DFT results

Formula	Space group	System	Functional	Remark	E_form [eV]
Y₃Te₂S₂	P-1	neutral missing Y atom (v_Y) (next to 3 S and 3 Te), 35-atom simulation cell, with respect to the elemental phases	DFT (r2SCAN)	-	2.99
Ta7Mo	P2/m	neutral Mo-on-Ta antisite (site 2 of 4), 32-atom cell, Ta-rich	DFT (PBEsol)	-	-0.08
La₄BiAs₂	P2₁/m	neutral As self-interstitial (Asᵢ), 28-atom simulation cell, with respect to the elemental phases	BEEF-vdW	doubtful: it includes the strain energy of another functional's geometry	-0.70
WMoSi4C6	P3m1	neutral C vacancy (site 2 of 6), 48-atom cell, from the pure elements	r2SCAN+SOC	doubtful: it includes the strain energy of another functional's geometry	2.32
Ta₃Mo₅	R3m	neutral Ta antisite on the Mo site (Ta_Mo) (site 1 of 5), 32-atom supercell, Ta-rich conditions	SG4	-	-0.52
Pb₇SnS₆Se₂	P-1	neutral missing Pb atom (v_Pb) (next to 3 S and 3 Se), 32-atom simulation cell, with respect to the elemental phases	r2SCAN+rVV10	-	1.56
HfTi₃Pd₂	P4mm	neutral Hf antisite on the Ti site (Hf_Ti) (site 1 of 3), 24-atom simulation cell, with respect to the elemental phases	r2SCAN+rVV10	-	0.06
Hf₆VC₇	C2/m	neutral missing Hf atom (Va_Hf) (site 3 of 3), 42-atom simulation cell, with respect to the elemental phases	DFT (PBEsol)	-	8.48
Y3Zr3TaN8	R-3m	neutral Ta interstitial, 60-atom cell, from the pure elements	r2SCAN+SOC	doubtful	0.27
Zr₄RuPd	P4/mmm	neutral missing Zr atom (v_Zr) (13-fold site), 24-atom simulation cell, with respect to the elemental phases	DFT (r2SCAN)	-	3.93
Ba5SbP2	Fmmm	neutral Sb vacancy, 32-atom cell, from the pure elements	hybrid DFT (HSE06)	doubtful: it includes the strain energy of another functional's geometry	3.67
HfPdNiAl	P-6m2	neutral Al antisite on the Pd site (Al_Pd), 32-atom simulation cell, with respect to the elemental phases	optB88-vdW	doubtful: it includes the strain energy of another functional's geometry	0.87
In₅As₂Sb₃	C2/m	neutral missing In atom (v_In) (site 3 of 3), 30-atom simulation cell, with respect to the elemental phases	hybrid DFT (HSE06)	doubtful: it includes the strain energy of another functional's geometry	0.55
Zr₆RuTe₂	P31m	neutral Te self-interstitial (Teᵢ), 27-atom simulation cell, with respect to the elemental phases	DFT (r2SCAN)	-	2.57
Ca₃PdIn₃Ge₂	P31m	neutral Pd antisite on the Ge site (Pd_Ge), 27-atom simulation cell, with respect to the elemental phases	DFT (PBEsol)	-	-0.19
Mo₃VS₅Se₃	P3m1	neutral Se self-interstitial (Seᵢ), 36-atom simulation cell, with respect to the elemental phases	DFT (r2SCAN)	doubtful: it includes the strain energy of another functional's geometry	2.21
BaAg₃In₄	P4/mmm	neutral missing Ag atom (v_Ag) (8-fold site), 32-atom simulation cell, with respect to the elemental phases	MACE-MPA-0 (machine-learned potential)	-	0.50
La₈SbP₃Te₄	R-3m	neutral missing La atom (v_La) (next to 2 P, 1 Sb and 3 Te), 32-atom simulation cell, with respect to the elemental phases	DFT (r2SCAN)	-	3.31
NbPt₆In	P4/mmm	neutral missing In atom (v_In), 32-atom simulation cell, with respect to the elemental phases	r2SCAN+SOC	doubtful: it includes the strain energy of another functional's geometry	2.23
GaAl₃PAs₃	Pmm2	neutral P antisite on the Ga site (P_Ga), 32-atom simulation cell, with respect to the elemental phases	PET-OMat-S (machine-learned potential)	-	2.36
BaNiRuGe₂	I-4m2	neutral Ge antisite on the Ni site (Ge_Ni), 25-atom simulation cell, with respect to the elemental phases	optPBE-vdW	doubtful: it includes the strain energy of another functional's geometry	1.77
Ru₂InSn	P4/mmm	neutral missing Sn atom (v_Sn), 32-atom simulation cell, with respect to the elemental phases	DFT (LDA)	doubtful: it includes the strain energy of another functional's geometry	3.67
Zn₃Sn₂O₇	Cmc2₁	neutral interstitial H atom (Hᵢ), 48-atom simulation cell, with respect to the elemental phases	r2SCAN+D3(BJ)-ATM	-	0.87
NbW₂MoS₈	Pmm2	neutral S antisite on the W site (S_W) (site 1 of 2), 24-atom simulation cell, with respect to the elemental phases	MS1	doubtful: it includes the strain energy of another functional's geometry	6.04